{"formula": "product complex of the gas-phase protolysis Ni(Me-amd)2 + HCOOH → Ni(Me-amd)(HCOO) + HMe-amd", "case": "singlet; HMe-amd: N,N'-dimethylacetamidine, Me-amd: N,N'-dimethylacetamidinate", "xc": "PW6B95-D3(BJ)//ωB97X-D3(BJ)", "remark": "not checked against measurements", "relative enthalpy at 298 K (vs. separated reactants) [kJ/mol]": -111.8}
{"formula": "pre-reactive complex for gas-phase ligand exchange between RuF5 and SiH(CH3)3 to form RuHF4 and SiF(CH3)3", "case": "quartet", "xc": "PBE0-D3(BJ)//ωB97X-D3(BJ)", "remark": "not checked against measurements", "relative enthalpy at 298 K (vs. separated reactants) [kJ/mol]": -122.7}
{"formula": "gas-phase adduct of InCl2F with HCl preceding protonolysis to InCl3 and HF", "case": "singlet", "xc": "r²SCAN-D4//ωB97X-D3(BJ)", "remark": "not checked against measurements", "relative enthalpy at 298 K (vs. separated reactants) [kJ/mol]": -48.7}
{"formula": "product complex of the gas-phase ligand exchange Mo(N(CH3)2)4 + AlH3 → MoH(N(CH3)2)3 + AlH2(N(CH3)2)", "case": "singlet", "xc": "ωB97M-V//ωB97X-D3(BJ)", "remark": "not checked against measurements", "relative enthalpy at 298 K (vs. separated reactants) [kJ/mol]": -156.1}
{"formula": "NbI5·(CH3)2NNH2 adduct preceding gas-phase protolysis to Nb(CH3N(CH3)NH)I4 and HI", "case": "singlet", "xc": "PBE0-D3(BJ)//ωB97X-D3(BJ)", "remark": "not checked against measurements", "relative enthalpy at 298 K (vs. separated reactants) [kJ/mol]": -87.5}
{"formula": "post-reaction complex for the gas-phase ligand metathesis Nb(CH3)3Cl2 + Zn(C2H5)2 → Nb(C2H5)(CH3)3Cl + Zn(C2H5)Cl", "case": "singlet", "xc": "r²SCAN-D4//ωB97X-D3(BJ)", "remark": "not checked against measurements", "relative enthalpy at 298 K (vs. separated reactants) [kJ/mol]": -21.2}
{"formula": "an intermediate of the gas-phase reaction Mo(N(CH3)2)4 + cyclo[NHSiH2NHSiH2] → Mo(NHSiH2NHSiH2N(CH3)2)(N(CH3)2)3", "case": "singlet, whose only reacting bonds are the old Mo-N and the old Si-N and the new Si-N, off the path; second reactant: a molecular model of a silazane ring of two Si; surface modeled: silicon nitride", "xc": "r²SCAN-D4//ωB97X-D3(BJ)", "remark": "not checked against measurements; a structure keeps a stray imaginary mode", "relative enthalpy at 298 K (vs. separated reactants) [kJ/mol]": -38.1}
{"formula": "pre-reactive complex for gas-phase ligand exchange between SiHCl2CH3 and Al(CH3)3 to form SiCl2(CH3)2 and AlH(CH3)2", "case": "singlet", "xc": "PBE0-D3(BJ)//ωB97X-D3(BJ)", "remark": "not checked against measurements", "relative enthalpy at 298 K (vs. separated reactants) [kJ/mol]": -27.8}
{"formula": "the reactant complex of the gas-phase ligand exchange Cu(P(CH3)3)(acac) + SiH3N(CH3)2 → Cu(N(CH3)2)(P(CH3)3) + SiH3OC(CH3)(CHC(CH3)(O))", "case": "singlet; acac: acetylacetonate", "xc": "PBE0-D3(BJ)//ωB97X-D3(BJ)", "remark": "not checked against measurements", "relative enthalpy at 298 K (vs. separated reactants) [kJ/mol]": -41.3}
{"formula": "product complex of the gas-phase protolysis Co(EtCp)2 + N2H4 → Co(NH2NH)(EtCp) + EtCpH", "case": "doublet; EtCpH: 1-ethylcyclopentadiene", "xc": "r²SCAN-D4//ωB97X-D3(BJ)", "remark": "not checked against measurements", "relative enthalpy at 298 K (vs. separated reactants) [kJ/mol]": 68.0}
{"formula": "the product complex of the gas-phase abstraction Hf(CH3O)4 + OH → Hf(CH3O)3(HCHO) + H2O", "case": "doublet", "xc": "PW6B95-D3(BJ)//ωB97X-D3(BJ)", "remark": "not checked against measurements", "relative enthalpy at 298 K (vs. separated reactants) [kJ/mol]": -146.0}
{"formula": "product complex of the gas-phase protolysis ScCp2Cl + HI → ScCp2I + HCl", "case": "singlet", "xc": "PBE0-D3(BJ)//ωB97X-D3(BJ)", "remark": "not checked against measurements", "relative enthalpy at 298 K (vs. separated reactants) [kJ/mol]": -46.7}
{"formula": "product complex of the gas-phase silylation TaCp(CO)4 + SiH4 → Ta(SiH3)(CO)4 + CpH", "case": "singlet", "xc": "PBE0-D3(BJ)//ωB97X-D3(BJ)", "remark": "not checked against measurements", "relative enthalpy at 298 K (vs. separated reactants) [kJ/mol]": 95.5}
{"formula": "reactant complex of the gas-phase silylation Ni(dmap)2 + SiH2Cl2 → Ni(SiHCl2)(dmap) + Hdmap", "case": "singlet; Hdmap: 1-dimethylamino-2-propanol, dmap: 1-dimethylamino-2-propoxide", "xc": "PBE0-D3(BJ)//ωB97X-D3(BJ)", "remark": "not checked against measurements; spin-contaminated", "relative enthalpy at 298 K (vs. separated reactants) [kJ/mol]": -45.9}
{"formula": "product complex of the gas-phase protolysis InCp + HI → InI + CpH", "case": "singlet", "xc": "PW6B95-D3(BJ)//ωB97X-D3(BJ)", "remark": "not checked against measurements", "relative enthalpy at 298 K (vs. separated reactants) [kJ/mol]": -78.4}
{"formula": "product complex of the gas-phase protolysis Rh(Me-amd)(CO)2 + HBr → RhBr(CO)2 + HMe-amd", "case": "singlet; HMe-amd: N,N'-dimethylacetamidine, Me-amd: N,N'-dimethylacetamidinate", "xc": "r²SCAN-D4//ωB97X-D3(BJ)", "remark": "not checked against measurements", "relative enthalpy at 298 K (vs. separated reactants) [kJ/mol]": -149.3}
{"formula": "reaction intermediate (Al(CH3)3 + SiHCl → Al(SiHClCH3)(CH3)2, insertion, gas phase)", "case": "singlet, with both the old and the new bonds, off the path", "xc": "PW6B95-D3(BJ)//ωB97X-D3(BJ)", "remark": "not checked against measurements", "relative enthalpy at 298 K (vs. separated reactants) [kJ/mol]": -115.8}
{"formula": "intermediate of the gas-phase ligand exchange Hf(N(CH3)2)3Cp + BH3 → HfH(N(CH3)2)2Cp + BH2N(CH3)2", "case": "singlet, with both the old and the new bonds", "xc": "PBE0-D3(BJ)//ωB97X-D3(BJ)", "remark": "not checked against measurements", "relative enthalpy at 298 K (vs. separated reactants) [kJ/mol]": -200.8}
{"formula": "pre-reactive complex for gas-phase ligand exchange between IrCl3 and Al(C2H5)3 to form Ir(C2H5)Cl2 and Al(C2H5)2Cl", "case": "triplet", "xc": "PBE0-D3(BJ)//ωB97X-D3(BJ)", "remark": "not checked against measurements; strong spin-orbit coupling is left out", "relative enthalpy at 298 K (vs. separated reactants) [kJ/mol]": -104.1}
{"formula": "reactant complex of the gas-phase ligand exchange Sb(N(CH3)2)3 + Zn(C2H5)2 → Sb(N(CH3)2)2(C2H5) + Zn(N(CH3)2)(C2H5)", "case": "singlet", "xc": "PBE0-D3(BJ)//ωB97X-D3(BJ)", "remark": "not checked against measurements", "relative enthalpy at 298 K (vs. separated reactants) [kJ/mol]": -48.2}
{"formula": "the reactant complex of the gas-phase abstraction Ta((CH3)3CN)(N(CH3)2)3 + CH3 → Ta(CH3C(CH2)(CH3)N)(N(CH3)2)3 + CH4", "case": "doublet", "xc": "r²SCAN-D4//ωB97X-D3(BJ)", "remark": "not checked against measurements", "relative enthalpy at 298 K (vs. separated reactants) [kJ/mol]": -4.4}
{"formula": "product-complex minimum on the gas-phase potential energy surface for the protolysis Si(OCH3)4 + N2H4 → Si(NHNH2)(OCH3)3 + CH3OH", "case": "singlet", "xc": "r²SCAN-D4//ωB97X-D3(BJ)", "remark": "not checked against measurements", "relative enthalpy at 298 K (vs. separated reactants) [kJ/mol]": 18.8}
{"formula": "intermediate of the gas-phase ligand exchange Pt(CH2CHCH2)2 + SiH3N(CH3)2 → Pt(CH2CHCH2)(N(CH3)2) + SiH3CH2CHCH2", "case": "singlet, with both the old and the new bonds", "xc": "PBE0-D3(BJ)//ωB97X-D3(BJ)", "remark": "not checked against measurements", "relative enthalpy at 298 K (vs. separated reactants) [kJ/mol]": 41.2}
{"formula": "the reactant complex of the gas-phase abstraction MoH2(EtCp)2 + CH3 → MoH2(cyclo[C(CHCH3)CHCHCHCH])(EtCp) + CH4", "case": "doublet", "xc": "r²SCAN-D4//ωB97X-D3(BJ)", "remark": "not checked against measurements", "relative enthalpy at 298 K (vs. separated reactants) [kJ/mol]": -3.0}
{"formula": "product complex of the gas-phase ligand exchange Ta((CH3)3CN)(N(CH3)2)3 + AlH(CH3)2 → TaH((CH3)3CN)(N(CH3)2)2 + Al(N(CH3)2)(CH3)2", "case": "singlet", "xc": "r²SCAN-D4//ωB97X-D3(BJ)", "remark": "not checked against measurements", "relative enthalpy at 298 K (vs. separated reactants) [kJ/mol]": -180.7}
{"formula": "the product complex of the gas-phase abstraction Ti(CH3)Cl3 + CH3 → Ti(CH3)Cl2 + CH3Cl", "case": "doublet", "xc": "ωB97M-V//ωB97X-D3(BJ)", "remark": "not checked against measurements", "relative enthalpy at 298 K (vs. separated reactants) [kJ/mol]": -17.9}
{"formula": "reactant complex of the gas-phase abstraction Al(CH3CH(CH3)O)(CH3)2 + H → Al(CH3C(CH3)O)(CH3)2 + H2", "case": "doublet", "xc": "PW6B95-D3(BJ)//ωB97X-D3(BJ)", "remark": "not checked against measurements", "relative enthalpy at 298 K (vs. separated reactants) [kJ/mol]": -36.2}
{"formula": "gas-phase adduct of Ga(C2H5)2F with HF preceding protonolysis to Ga(C2H5)F2 and C2H6", "case": "singlet", "xc": "PW6B95-D3(BJ)//ωB97X-D3(BJ)", "remark": "not checked against measurements", "relative enthalpy at 298 K (vs. separated reactants) [kJ/mol]": -48.5}
{"formula": "the reactant complex of the gas-phase ligand exchange GaH(C2H5)2 + AlH3 → GaH2(C2H5) + AlH2(C2H5)", "case": "singlet", "xc": "PW6B95-D3(BJ)//ωB97X-D3(BJ)", "remark": "not checked against measurements", "relative enthalpy at 298 K (vs. separated reactants) [kJ/mol]": -134.7}
{"formula": "product-complex minimum on the gas-phase potential energy surface for the protolysis ScHCl2 + H2 → ScH2Cl + HCl", "case": "singlet", "xc": "ωB97M-V//ωB97X-D3(BJ)", "remark": "not checked against measurements", "relative enthalpy at 298 K (vs. separated reactants) [kJ/mol]": 158.5}
{"formula": "the reactant complex of the gas-phase oxidative addition NbHCp2 + HCl → NbH2Cp2Cl", "case": "triplet", "xc": "ωB97M-V//ωB97X-D3(BJ)", "remark": "not checked against measurements", "relative enthalpy at 298 K (vs. separated reactants) [kJ/mol]": -29.4}
{"formula": "GaF3·HN(CH3)2 adduct preceding gas-phase protolysis to Ga(N(CH3)2)F2 and HF", "case": "singlet", "xc": "PW6B95-D3(BJ)//ωB97X-D3(BJ)", "remark": "not checked against measurements", "relative enthalpy at 298 K (vs. separated reactants) [kJ/mol]": -173.5}